{"compound": "Fe4CoAl4Si", "space_group": "#6", "system": "double counting: fixed, bands: pbesol, kelvin: 600", "method": "PBEsol+DMFT at 600 K with a fixed double counting, paramagnetic", "band gap of the paramagnetic state from DMFT [eV]": 0.0, "correlation-induced mass enhancement calculated with DMFT": 1.90, "DMFT-calculated electronic heat capacity coefficient per f.u. [mJ/(mol K²)]": 53.3, "maximum persistent local magnetic moment along one axis in the paramagnetic state (DMFT) [μ_B]": 0.80, "max. local √⟨m_z²⟩ (DMFT) [μ_B]": 1.83}
{"compound": "Mg3Rh2Sb4", "space_group": "#156", "method": "r2SCAN+rVV10", "ΔEf [eV atom⁻¹]": -0.46}
{"compound": "Nb8V3N12", "space_group": "#166", "system": "double counting: following, bands: r2scan, kelvin: 600", "method": "r2SCAN+DMFT at 600 K", "magnetic-ion character at the poorer band edge in DMFT, set to 0 if gapless or if a wide band determines the gap [%]": 0.00}
{"compound": "trizinc diphosphate", "space_group": "#64", "method": "DFT (r2SCAN)", "magnetization M [μB/atom]": 0.00}
{"compound": "ZnSc2S4", "space_group": "#74", "method": "DFT (r2SCAN)", "K0 [GPa]": 64}
{"compound": "Sn(OH)Br", "space_group": "#114", "method": "r2SCAN+rVV10", "mean atomic volume [Å3/atom]": 19.2}
{"compound": "ZnOs2O6", "space_group": "P42/mnm", "method": "DFT (r2SCAN)", "magnetization M [μB/atom]": 0.00}
{"compound": "Cr3CP", "space_group": "#63", "method": "DFT (r2SCAN)", "K0 [GPa]": 136}
{"compound": "thio-LISICON Li4GeS4", "expt.": "band gap = 4.13 eV (orthorhombic)", "method": "DFT (r2SCAN)", "calculated band-gap energy [eV]": 2.97}
{"compound": "Cr3Fe3Ga2B", "space_group": "P-62m", "method": "DFT (r2SCAN)", "density [g/cm³]": 7.28, "ΔE vs. competing phases [meV/atom]": 214, "E_coh per atom [eV atom⁻¹]": 4.00, "density of states at the Fermi level [per eV per atom]": 0.48}
{"compound": "Cu2VO5", "space_group": "#58", "method": "DFT (r2SCAN)", "magnetization M [μB/atom]": 0.00}
{"compound": "LiBaSr2Sc2GaAs2O5", "space_group": "#74", "method": "DFT (r2SCAN)", "density [g/cm³]": 4.99, "ΔE vs. competing phases [meV/atom]": -19, "E_coh per atom [eV atom⁻¹]": 5.35}
{"compound": "IrO(NO3)2", "space_group": "#11", "method": "r2SCAN+rVV10", "calculated band-gap energy [eV]": 0.00}
{"compound": "Cu2Mg5V2O12", "space_group": "C2/m", "method": "hybrid DFT (HSE06)", "calculated smallest valence-to-conduction band separation at the same k-point [eV]": 2.43, "density [g/cm³]": 4.17}
{"compound": "InReS3", "space_group": "#2", "method": "r2SCAN+rVV10", "magnetization M [μB/atom]": 0.00}
{"compound": "CsAgCuF5", "space_group": "C2/c", "method": "r2SCAN+U+rVV10", "ΔEf [eV atom⁻¹]": -1.99}
{"compound": "MnCu(101) surface", "space_group": "#123", "method": "DFT (r2SCAN)", "E_surf [J m⁻²]": 1.67}
{"compound": "TlSr4Hf12TaO32", "space_group": "#1", "method": "hybrid DFT (HSE06)", "mean atomic volume [Å3/atom]": 12.6}
{"compound": "Fe4GaSb3", "space_group": "P63/mmc", "method": "DFT (r2SCAN)", "remark": "the magnetic order is undecided", "magnetization M [μB/atom]": 0.01}
{"compound": "V3WN4", "space_group": "#187", "method": "DFT (r2SCAN)", "mean atomic volume [Å3/atom]": 8.9}
{"compound": "InSnBSe5", "space_group": "#2", "method": "r2SCAN+rVV10", "density [g/cm³]": 5.03, "ΔE vs. competing phases [meV/atom]": 139, "E_coh per atom [eV atom⁻¹]": 3.54}
{"compound": "Ti4MoNi3", "space_group": "#63", "method": "DFT (PBEsol)", "mean atomic volume [Å3/atom]": 13.7}
{"compound": "HfNbMn3Zn(0001) surface", "space_group": "#186", "method": "DFT (r2SCAN)", "E_surf [J m⁻²]": 2.37}
{"compound": "ZnFeOCl3", "space_group": "P21", "method": "r2SCAN+U+rVV10", "maximum atomic magnetic moment μ_max [μ_B]": 3.74, "saturation magnetisation μ_0M_s [T]": 0.00, "lowest energy among non-FM spin configurations, referenced to FM [meV per magnetic atom]": -194}